First-principles data

crystal & symmetry & system & theory & remark & result \\
\hline
CW$_{2}$ & P$\bar{3}$1m & F interstitial, most stable site, F next to 8 C and 6 W, F taken from HF with release of H2 & RPBE on rescaled r2SCAN geometries & not checked against measurements & solution energy without ZPE correction 3.38 eV; dissolution energy with r2SCAN zero-point correction 3.30 eV \\
Si$_{2}$Ti & Cmcm & Rh interstitial & PBEsol on r2SCAN geometries & not checked against measurements & solution energy of Rh relative to bulk Rh 0.60 eV \\
MoP & P$\bar{6}$m2 & Ag interstitial & r2SCAN & not checked against measurements & solution energy of Ag relative to bulk Ag 7.49 eV \\
PtAl2 & Fm-3m & Be on Pt's site, rich limits set by the pure elements or spontaneous vacancies, ignoring other compounds & RPBE on r2SCAN geometries & not checked against measurements & defect formation energy of dissolved Be, Pt-rich chemical potentials, bulk Be reference 2.67 eV; defect formation energy of dissolved Be, Al-rich chemical potentials, bulk Be reference 0.03 eV \\
Pd$_{2}$Si & P$\bar{6}$2m & Ca at the Pd position, the lowest of the inequivalent sites, rich limits set by the pure elements or spontaneous vacancies, ignoring other compounds & RPBE on r2SCAN geometries & not checked against measurements & defect formation energy of dissolved Ca, Pd-rich chemical potentials, bulk Ca reference 0.08 eV; defect formation energy of dissolved Ca, Si-rich chemical potentials, bulk Ca reference -0.92 eV \\
NW$_{2}$ & I4$_{1}$/amd & Zr at the W position & RPBE on r2SCAN geometries & not checked against measurements; the host's order may not be its lowest & solution energy of Zr relative to bulk Zr and bulk W -2.20 eV \\
C$_{2}$SiTi$_{3}$ & P6$_{3}$/mmc & Bi at the Ti position, the lowest of the inequivalent sites & r2SCAN & not checked against measurements & solution energy of Bi relative to bulk Bi and bulk Ti 6.37 eV \\
an extra Ga atom in amorphous Ru37Ta37N26 & - & relaxed from the largest voids, mean over sites & RPBE on r2SCAN geometries & not checked against measurements; a learned potential made the glass & solution energy referenced to bulk Ga 0.75 eV \\
a-LaAlO$_{3}$ & - & one Ar atom, at one cell's lowest site, centred 2.12 Å from the nearest atom of the undisturbed glass, closest contact Ar to O 2.85 Å & PBE0-D3(BJ) on r2SCAN+rVV10 geometries & not checked against measurements; a learned potential made the glass; bonds of the glass change; counted from a lower form of the glass; a structure isn't fully relaxed & energy of solution from the gas phase (negative if energetically favourable) 0.56 eV \\
an extra Ga atom in amorphous Ti35Al15N50 & - & relaxed from the largest voids, mean over sites & r2SCAN & not checked against measurements; a learned potential made the glass & solution energy referenced to bulk Ga 1.56 eV \\
RhSi & Pnma & Ge on Si's site, rich limits set by the pure elements or spontaneous vacancies, ignoring other compounds & r2SCAN & not checked against measurements & defect formation energy of dissolved Ge, Rh-rich chemical potentials, bulk Ge reference -1.05 eV; defect formation energy of dissolved Ge, Si-rich chemical potentials, bulk Ge reference 0.65 eV \\
MoN & Pnma & Na at the Mo position, rich limits set by the pure elements or spontaneous vacancies, ignoring other compounds & r2SCAN & not checked against measurements; the perfect host can distort, which makes this less sure & defect formation energy of dissolved Na, Mo-rich chemical potentials, bulk Na reference 0.76 eV; defect formation energy of dissolved Na, N-rich chemical potentials, bulk Na reference -0.26 eV \\
Re interstitial in a-Ru$_{72}$B$_{28}$ & - & relaxed from the largest voids, mean over sites & PBEsol on r2SCAN geometries & not checked against measurements; a learned potential made the glass & solution energy referenced to bulk Re 0.95 eV; solution energy at the easiest hop's saddle against bulk Re 2.84 eV \\
IrO$_{2}$ & P4$_{2}$/mnm & Ca at the Ir position & optB86b-vdW on r2SCAN geometries & not checked against measurements & solution energy of Ca relative to bulk Ca and bulk Ir -3.55 eV \\
B$_{2}$Zr & P6/mmm & O interstitial, most stable site, O taken from O2 gas & RPBE on rescaled r2SCAN geometries & not checked against measurements & solution energy without ZPE correction 1.78 eV; dissolution energy with r2SCAN zero-point correction 1.86 eV \\
Si$_{2}$V & P6$_{2}$22 & phosphorus trapped by the vanadium vacancy, P next to 8 Si and 4 V, one Si atom moved from its own site to a site of V, including the vacancy's formation, P taken from P2 gas, removed V referred to the pure element & RPBE on rescaled r2SCAN geometries & not checked against measurements & solution energy without ZPE correction 3.32 eV; dissolution energy with r2SCAN zero-point correction 3.36 eV \\